a Ge dangling bond (backed by three Ge) with P in place of the Ge near the interface of Al2O3 on Ge(001) (0.5 Å into the Ge from interface 2, the lower (001) face of Ge against Al2O3) was studied in HSE06 hybrid DFT (remark: one site in one model; not checked against measurements), where its passivation reaction energy (negative if exothermic) exchanging atoms with black P and Ge (Fermi level at mid-gap of Ge) equals -0.63 eV.